First-principles data

According to r2SCAN, YbRu2P2 (I4/mmm) has a formation energy per atom of -1.09 eV atom⁻¹.
According to r2SCAN, K3GdV2O8 (potassium gadolinium vanadium oxide) (P21/m) has a root mean square displacement (RMSD) of V along the crystallographic a axis at 298 K of 0.085 Å, an rms displacement of V along the b axis at 298 K of 0.087 Å, a u_rms of V along c at 298 K of 0.079 Å, a root mean square displacement (RMSD) of O along the crystallographic a axis at 298 K of 0.134 Å, an rms displacement of O along the b axis at 298 K of 0.143 Å and a u_rms of O along c at 298 K of 0.123 Å.
According to HSE06 + SOC, p-type conduction in Rb2MgH4 (rubidium magnesium hydride) (Pnma) has a maximum power factor per unit relaxation time (PF/τ) at 300 K of 9.9 ×10¹⁰ W/(m K² s), a maximum power factor per unit relaxation time (PF/τ) at 600 K of 14 ×10¹⁰ W/(m K² s) and a maximum power factor per unit relaxation time (PF/τ) at 900 K of 15 ×10¹⁰ W/(m K² s).
According to r2SCAN, Sr-hardystonite (strontium zinc silicate) has an electron Fröhlich parameter αe of 2.59, an electron-polaron binding energy Eb of 143 meV, an e⁻ polaron eff. mass of 0.76 m0, a hole Fröhlich parameter αh of 6.35 and an effective LO phonon energy ħω_LO of 53 meV.
At the r2SCAN level, ordered Sr0.5Ca1.5Ge (Pmc21) (at 600 kelvin) shows a cutoff frequency for 50% of the phonon heat transport in 100 nm grains of 47 1/cm and a cutoff frequency for 90% of the phonon heat transport in 100 nm grains of 132 1/cm.
According to r2SCAN, La3MgO (lanthanum magnesium oxide) (Pm-3m) has an electron-phonon resistivity at 300 K of 26.0 μΩ cm.
At the r2SCAN level, Pd17Se15 (palladium selenide) (Pm-3m) shows an average on-site force constant of Pd of 122 N/m and an average on-site force constant of Se of 153 N/m.
At the r2SCAN level, delafossite CuRhO2 (R-3m) (at 300 kelvin) shows an a-axis lattice thermal conductivity of 81 W/m·K, a b-direction phonon thermal conductivity kph of 81 W/m·K and a c-axis lattice thermal conductivity of 82 W/m·K.
According to HSE06, LaCuOTe (lanthanum copper oxytelluride) (P4/nmm) has an electronic dielectric constant of 7.23, a refraction index of 2.69, a refractive index anisotropy (Δn) of 0.188, a sub-bandgap reflectance of 0.210 and an electronic polarizability αe of 13.2 Å³ per formula unit.
According to r2SCAN+rVV10, In4Se3S2 (C2/m) (at 300 kelvin) has a heat-carrier mean free path (median) of 17 nm, a median vg of heat-carrying phonons of 1.8 km/s and a median τ of heat-carrying phonons of 8.1 ps.
According to r2SCAN and HSE06, Li2EuGeS4 (I-42m) has an effective e33 along the optimum direction of 0.17 C/m², a maximum longitudinal piezoelectric coefficient d33* of 2.9 pC/N, a largest shear component of the piezoelectric strain tensor of 14.4 pC/N, an absolute hydrostatic piezoelectric constant dh of 0.0 pC/N, a maximum longitudinal g coefficient of 33.6 mV m/N and a (k_t²)_max of 0.5 %.
At the HSE06 + SOC level, La3Si3Cl2 (C2/m) shows an undoped σ/τ along the least conducting axis at 300 K of 11 ×10¹⁸ per Ω m s, an undoped σ/τ along the least conducting axis at 600 K of 9.6 ×10¹⁸ per Ω m s and an undoped σ/τ along the least conducting axis at 900 K of 8.8 ×10¹⁸ per Ω m s.